DFT results

ZnInSnSb3 (zinc indium tin antimonide) (P3m1, no. 156) by r2SCAN meta-GGA → formation enthalpy -0.10 eV per atom
W5O2N6 (P63mc) by HSE06 hybrid DFT → formation enthalpy -0.79 eV per atom
Lu2SnO4 (lutetium tin oxide) (Pmmn, no. 59) by r2SCAN+rVV10 → formation enthalpy -3.04 eV per atom
Li8Mn3GeO9 (P31m, no. 157) by r2SCAN+U → formation enthalpy -2.03 eV per atom
GaHfN (gallium hafnium nitride) (Cccm, no. 66), without spin polarization by r2SCAN meta-GGA → formation enthalpy -1.22 eV per atom
AuCAs (P-1) by r2SCAN+rVV10 → formation enthalpy 0.08 eV per atom
WP2Se7 (C2, no. 5) by r2SCAN+rVV10 → formation enthalpy -0.17 eV per atom
B2O3 (C2) by r2SCAN+rVV10 → formation enthalpy -2.50 eV per atom; vs experiment: B2O3 (phase not stated): formation enthalpy -1273.5 kJ/mol (298.15 K)
Ni2Ga2O5 (Pmma) by r2SCAN+U → formation enthalpy -1.77 eV per atom
Ba2Sr2BeO5 (barium strontium beryllium oxide) (C2/m, no. 12) by r2SCAN meta-GGA → formation enthalpy -2.87 eV per atom
Ru2WO6 (ruthenium tungsten oxide) (I41/amd, no. 141) by r2SCAN meta-GGA → formation enthalpy -1.34 eV per atom
BeAl2GeN4 (Pc, no. 7) by r2SCAN meta-GGA → formation enthalpy -1.18 eV per atom